We ran HISS on zinc substituting for silicon near the interface of amorphous SiO2 on amorphous InGaZnO4 (a-SiO2 side, 5.7 Å from interface 2, site with 4 O nearest neighbors) (remark: one site in one model; shallow levels aren't counted; includes a wider rearrangement of the stack) and found that its stable charge with the Fermi level at the VBM of amorphous InGaZnO4 is 0.00 e and its stable charge with the Fermi level at the CBM of amorphous InGaZnO4 is -2 e.
When interstitial O near the interface of amorphous Al2O3 on amorphous InGaZnO4 (0.5 Å into the amorphous InGaZnO4 from interface 2, bonded to 1 O + 1 Zn at charge +2, bonded to 1 Al + 2 In + 1 Zn at charge -2) is calculated with r²SCAN (remark: one site in one model; shallow levels aren't counted; includes a wider rearrangement of the stack; its depth differs with its charge), the stable charge with the Fermi level at the VBM of amorphous InGaZnO4 is 1 e and the stable charge with the Fermi level at the CBM of amorphous InGaZnO4 is -2 e.